Simulation summary

Compound	Space group	Case	Theory	Remark	Result	observed
ordered W0.25Mo0.75S0.25Se1.75	-	freestanding sheet, -2% equibiaxial in-plane strain	WC	doubtful	ionisation energy 5.36 eV	-
TiPtCuAl3	Amm2	at 6 GPa	r²SCAN	-	lattice parameter a 3.855 angstrom; b-axis length 3.661 angstrom; unit-cell parameter c 11.85 angstrom; ρ 7.693 g/cc; average nearest-neighbor distance 2.647 angstrom; shortest bond length from Al to its first coordination sphere 2.625 angstrom	-
Al5Ga3Te4Se4	-	sheet, -1.6% biaxial strain in its plane	GGA-PBEsol	doubtful	ionisation energy 4.90 eV	-
BiSb3S6	-	freestanding sheet	HSE06@PBE	-	ionisation energy 6.07 eV	-
ordered In0.5Ga0.5Se	R3m	-	LDA	-	lowest q = 0 optical phonon frequency ν_opt (minus sign if imaginary) 47.57 1/cm	-
CuAgCl2	P4/mmm	-	MACE-MPA-0+D3(BJ) (machine-learned potential)	-	formation enthalpy -0.39 eV atom⁻¹	-
carbon	-	freestanding sheet, in-plane uniaxial ε = +1%, ⊥ shortest lattice translation	non-SCC DFTB+LJ (tight binding)	-	lowest q = 0 optical phonon frequency ν_opt (minus sign if imaginary) 838.2 1/cm	-
MoW2N3	Amm2	under biaxial strain of +2% in the (001) plane, other dimensions fixed	r²SCAN	-	average nearest-neighbor distance 2.205 angstrom; shortest bond length from Mo to its first coordination sphere 2.235 angstrom; longest Mo bond length in the first coordination shell 2.251 angstrom	-
TiHI	P63/mmc	-	GGA-PBEsol	-	total magnetic moment per atom 0.67 μB/atom	-
NiFe	Pmmn	-	LDA	-	DOS within ~0.2 eV of EF 0.939 states/eV per atom; average Fermi velocity 2.702 10⁵ m/s; spin polarization around the Fermi energy -42.81 %; maximum site-projected spin moment 2.482 Bohr magnetons	Fe0.5Ni0.5 (alloy, Fm-3m): ordered moment = 2.54 μB (single crystal, for Fe, 300 K, disordered, neutron scattering)
InSbSe3	R3m	-	PET-OMAD-S (machine-learned potential)	-	average volume per atom 24.3 Å^3/atom	-
SiSn	P3m1	-1% biaxial strain in the (0001) plane	HSE06	-	computed electronic band gap 0.81 eV	-
ordered Ge0.5Si0.5O2	I-4m2	-	GGA-PBEsol	-	average volume per atom 9.6 Å^3/atom	-
lead titanate	R32	-	GGA-PBE	-	formation enthalpy -2.18 eV atom⁻¹	PbTiO3 (distorted CaTiO3 type, P4mm): formation enthalpy = -286.5 kcal/mol (298 K)
ordered Pd2Si0.5Ge0.5	P-6m2	P = 9 GPa	GGA-PBEsol	-	average volume per atom 13.7 Å^3/atom	-
InC	Fm-3m	-	GGA-PBE	-	DOS within ~0.2 eV of EF 0.515 states/eV per atom; average Fermi velocity 7.820 10⁵ m/s	-
BaCaHf2O6	P4/mmm	at 6 GPa	r²SCAN	-	average volume per atom 13.6 Å^3/atom	-
Mo5Ta	Cmmm	+2% biaxial strain parallel to (001)	EAM (force field)	-	average volume per atom 16.3 Å^3/atom	-
ordered In0.5Ga0.5S	P-6m2	-	LDA	-	average volume per atom 22.8 Å^3/atom	-
ordered WS1.25Se0.75	Pm	+3% biaxial strain parallel to (001)	LDA	-	directionally averaged hole effective mass (harmonic mean) 0.647 m_0	-
hafnium ditelluride	-	freestanding sheet	GGA-PBE	-	workfunction 4.75 eV	-
SnSSe	Pc	-	r²SCAN	-	relative energy E_rel (reference: I212121 ordering) 1.357 meV per atom	-
HfTa3CN3	Amm2	-	PET-OMat-S (machine-learned potential)	-	polycrystalline shear modulus in the Voigt-Reuss-Hill approximation 120.1 GPa; modulus of elasticity (Hill average) 317.4 GPa	-
FeHf5Sb2	I4/mcm	-	GGA-PBE	-	maximum site-projected spin moment 0.000 Bohr magnetons	-